* GeSc6Se3Si2 [C2/m]: DFT-PBEsol bulk modulus 82 GPa
* CaLaO6SrTa [Cm]: SevenNet-0 (machine-learned potential) bulk modulus 121 GPa
* Mo5NbZr2 [C2/m]: MACE-MPA-0 (machine-learned potential) bulk modulus 204 GPa
* Ag2GeHgS3Te [Cm]: optPBE-vdW bulk modulus 37 GPa